Ti on Hf's site in HfO2 (space group Pca21) (charge -2, spin 1, about C1 symmetry, nucleus: Hf with 7 O at 2.06 to 2.22 Å, 3.45 Å from the atom with the most spin) was studied in r²SCAN on HSE06 geometries (remark: hardly checked against measurements for such a metal; the electron may be partly the host's own; the isotropic part lacks core polarization), where its A_iso(¹⁷⁷Hf) equals 3.59 MHz and its axial part (A∥ − A_iso)/2 of the ¹⁷⁷Hf hyperfine tensor equals -0.18 MHz.